DFT results

Crystal & Space group & Case & Method & Remark & Result \\
\hline
Al$_{3}$NbO$_{7}$ & Pnma & - & DFT (r2SCAN) & doubtful & electron effective mass 2.80 m_0 \\
chalcopyrite CuAlTe$_{2}$ & - & -1.5% (001) biaxial strain & hybrid DFT (HSE06) & - & strain component in the direction normal to (001) 1.645 % \\